Task: estimate the LAK result for cubic Sc3InS (space group #221).
Answer: energy of formation -0.9 eV/atom

Task: estimate the mBEEF result for orthorhombic Ti3Pt2PdZn2Al (space group #38).
Answer: computed band gap 0.0 eV